DFT results

Q: What does DFT-LDA give for Li2Fe2PAs (P4mm) (-2.25% uniaxial strain along [001], other dimensions held)?
A: The density of states within about 0.2 eV of the Fermi energy is 0.558 states/eV per atom.

Task: estimate the rigid-ion Morse (force field) result for Sr2ZrO4 (#55) (-0.5% biaxial strain in the (010) plane).
Answer: volume 15 Å³ per atom

Task: estimate the GGA-PBEsol result for L12 Ni3Fe.
Answer: magnetization M 1.2 μB per atom
Measurements on it find a saturation moment per atom of 1.22 μB (single crystal, 300 K, atomically ordered, volume magnetization).

Task: estimate the rev-vdW-DF2 result for PbCdSnTe4 (#160) (-3% uniaxial strain along [0001]).
Answer: volume 31 Å³ per atom

Q: What does r2SCAN+rVV10 give for CsCl-type TlI (Pm-3m)?
A: The ΔHf is -0.9 eV per atom.
When TlI (Cmcm) is measured, the formation enthalpy is -123.8 kJ/mol (298 K).

Q: What does GGA-PBEsol give for Zr3N4 (Fd-3m) (remark: doubtful)?
A: The mean high-frequency relative permittivity is 11.04 and the directionally averaged long-wavelength refractive index is 3.323.
Experiment gives Zr3N4 (phase not stated) a refractive index of 3.2.

Q: What does PET-MAD-S 1.6+D3(BJ) (machine-learned potential) give for vacancy-ordered double perovskite Cs2PdI6?
A: The volume is 40 Å³ per atom.

Q: What does PW91 give for GeSi5C5Sn (Cm) (remark: doubtful)?
A: The density of states within about 0.4 eV of the Fermi energy is 0.086 states/eV per atom.

Q: What does MACE-MPA-0 (machine-learned potential) give for rock-salt AgCl (-1% biaxial strain in the (111) plane)?
A: The E(ε) − E(0) is 0.416 meV/atom and the mean in-plane normal stress in the tension-positive convention is -0.297 GPa.

Q: What does r²SCAN give for HfNi4Sn (#216)?
A: The volume is 13 Å³ per atom.

Q: What does GGA-PBE give for orthorhombic FeS2 (+1.6% uniaxial strain along [001], other dimensions held)?
A: The lowest q = 0 optical phonon frequency ν_opt (minus sign if imaginary) is 213.0 cm^-1.

Q: What does r²SCAN give for La2FeAlO6 (#225)?
A: The magnetization M is 0.5 μB per atom.

Task: estimate the GGA-PBE result for TaMo (#65) (remark: without LO-TO splitting).
Answer: highest optical phonon frequency at Γ 214 cm^-1

Task: estimate the MACE-MPA-0 (machine-learned potential) result for Ti3NiPd2Ge3 (Amm2).
Answer: volume 15 Å³ per atom

Q: What does PW91 give for La3Ta2N3O4 (#119)?
A: The density of states within about 0.4 eV of the Fermi energy is 0.263 states/eV per atom.

Task: estimate the GGA-PBE result for Li2Co12As3P4 (#174).
Answer: volume 12 Å³ per atom

Task: estimate the vdW-DF-cx result for AuCu3Sn4 (#51).
Answer: ΔHf 0.0 eV per atom

Q: What does HSE06@PBE give for a nanosheet of In2SeS (+1.2% biaxial strain in its plane) (remark: doubtful)?
A: The valence band maximum below the vacuum level is 6.7 eV.

Task: estimate the GGA-PBEsol result for TiSiN2O (#9) (-0.5% uniaxial strain along [001]).
Answer: E(ε) − E(0) 0.142 meV/atom and uniaxial stress (tension positive) -0.622 GPa

Task: estimate the GGA-PBE result for a nanosheet of Sb2Te3 (+3% biaxial strain in its plane).
Answer: lowest q = 0 optical phonon frequency ν_opt (minus sign if imaginary) 43.28 cm^-1

Q: What does GGA-PBE give for chalcopyrite MgSiP2 (#122) (+1.5% biaxial strain in the (001) plane) (remark: without LO-TO splitting)?
A: The highest optical phonon frequency at Γ is 463 cm^-1.

Task: estimate the GGA-PBEsol result for Sn2HfTiO6 (#123).
Answer: volume 13 Å³ per atom

Task: estimate the GGA-PBEsol result for Pb3CdSeTe3 (#38) (+3.6% shear strain between [010] and [100]).
Answer: calculated bandgap energy 0.3 eV

Q: What does r²SCAN give for BeTeO4 (I-4) (+3.6% shear strain between [100] and [001])?
A: The static dielectric constant ε0 is 5.

Q: What does PET-OMAD-S (machine-learned potential) give for Y2Sc2InN5 (#139) (-1.6% biaxial strain in the (001) plane)?
A: The E(ε) − E(0) is 7.553 meV/atom and the mean in-plane normal stress in the tension-positive convention is -6.218 GPa.

Q: What does GGA-PBE give for Ti2RuFeO6 (#146)?
A: The spin polarization near the Fermi level is -97.36 % and the largest local spin magnetic moment μ_spin is 3.509 Bohr magnetons.

Q: What does r²SCAN give for TaNbC2 (#12) (-1.6% uniaxial strain along [001])?
A: The lattice parameter a is 10.53 angstrom, the cell parameter along the b axis is 3.174 angstrom, the unit-cell parameter c is 5.397 angstrom, the ρ_calc is 11.13 g/cc, the average nearest-neighbor distance ⟨dNN⟩ is 2.220 angstrom and the minimum first-shell distance around Ta is 2.214 angstrom.

Q: What does GGA-PBEsol give for VCoSi (#216)?
A: The ΔHf is -0.6 eV per atom.

Task: estimate the GGA-PBE result for SnSiGe2O8 (#2) (+0.5% biaxial strain in the (001) plane).
Answer: volume 10 Å³ per atom

Task: estimate the rev-vdW-DF2 result for a nanosheet of GeSb2S4 (+2.4% uniaxial strain in its plane, at right angles to a shortest lattice vector, other dimensions held).
Answer: E(ε) − E(0) 2.847 meV/atom and 2D uniaxial stress σ (positive in tension) 2.069 N/m

Task: estimate the PET-OMat-S (machine-learned potential) result for PdCd3 (#221).
Answer: C11 78.82 GPa, C12 80.21 GPa and C44 31.25 GPa

Task: estimate the r²SCAN result for TaNbO5 (P1) (remark: doubtful).
Answer: effective mass of electrons 2.34 m0